At the HSE06 level, Lu on Hf's site next to a vacancy of O in monoclinic HfO2 (P21/c) (on the O site with 3 Hf neighbours at a mean 2.08 Å, net spin 0 μB at charge +1 and 1 μB at charge 0, in a metastable form at charge 0) (remark: the host also self-traps holes; such values missed their lab check) shows an emission linewidth at 0 K for hole capture by the 0 charge state of 0.52 eV.
At the r2SCAN level, a substitutional magnesium impurity at the silicon site in beta-SiC (N↑ − N↓ equivalent to 3 μB at q = +1 and 2 μB at q = 0) (remark: such values missed their lab check) shows an emission linewidth at 0 K for electron capture by the +1 charge state of 0.26 eV.